* NiAsO2 (space group P1): r²SCAN+U nearest neighbours (As–O) 1.75 Å, nearest neighbours (Ni–O) 1.99 Å
* tetragonal Cs₂SeI₄ (space group I4/mmm): r²SCAN+rVV10 nearest neighbours (Se–I) 2.83 Å, nearest neighbours (Cs–I) 3.88 Å
* trigonal RbInZrBr₆ (space group P3̄1c): r²SCAN+rVV10 nearest neighbours (Zr–Br) 2.64 Å, nearest neighbours (In–Br) 3.22 Å, nearest neighbours (Rb–Br) 3.36 Å
* In3Se2S2 (space group C2/m): DFT-r2SCAN nearest neighbours (In–S) 2.66 Å, nearest neighbours (In–Se) 2.70 Å
* tetragonal ScCrPd₄Ga₂ (space group P4/mmm): DFT-r2SCAN nearest neighbours (Cr–Pd) 2.73 Å, nearest neighbours (Pd–Ga) 2.73 Å, nearest neighbours (Sc–Pd) 2.75 Å
* orthorhombic ScCr₂B₄ (space group Immm): DFT-r2SCAN nearest neighbours (B–B) 1.77 Å, nearest neighbours (Cr–B) 2.24 Å, nearest neighbours (Sc–B) 2.43 Å
* CoPd8Zn2 (space group C2/m): DFT-r2SCAN nearest neighbours (Pd–Zn) 2.59 Å, nearest neighbours (Co–Pd) 2.60 Å
* hexagonal Y₁₀CoAl₃ (space group P6₃/mmc): DFT-r2SCAN nearest neighbours (Y–Co) 2.73 Å, nearest neighbours (Y–Al) 3.05 Å
* NaLiCeBr6 (space group P-31c): r²SCAN+rVV10 nearest neighbours (Li–Br) 2.73 Å, nearest neighbours (Ce–Br) 2.78 Å, nearest neighbours (Na–Br) 2.94 Å
* tetragonal Zr₁₂AlSn₃ (space group P4/mmm): DFT-r2SCAN nearest neighbours (Zr–Al) 3.09 Å, nearest neighbours (Zr–Zr) 3.09 Å, nearest neighbours (Zr–Sn) 3.14 Å
* Pd8Ga2P (space group P4/mmm): DFT-r2SCAN nearest neighbours (Pd–P) 2.41 Å, nearest neighbours (Pd–Ga) 2.74 Å
* hexagonal SrIr₃Ge₂ (space group P6/mmm): DFT-r2SCAN nearest neighbours (Ir–Ge) 2.50 Å, nearest neighbours (Sr–Ge) 3.30 Å
* monoclinic VWP₄ (space group Cm): DFT-r2SCAN nearest neighbours (P–P) 2.21 Å, nearest neighbours (V–P) 2.42 Å, nearest neighbours (W–P) 2.48 Å
* NaLiPaCl6 (space group P-31c): r²SCAN+rVV10 nearest neighbours (Li–Cl) 2.57 Å, nearest neighbours (Pa–Cl) 2.65 Å, nearest neighbours (Na–Cl) 2.79 Å
* tetragonal Sr₂IrIn₈ (space group P4/mmm): DFT-r2SCAN nearest neighbours (Ir–In) 2.79 Å, nearest neighbours (In–In) 2.93 Å, nearest neighbours (Sr–In) 3.33 Å
* ZrNbAl (space group I4/mmm): DFT-r2SCAN nearest neighbours (Nb–Nb) 2.75 Å, nearest neighbours (Nb–Al) 2.82 Å, nearest neighbours (Zr–Al) 2.84 Å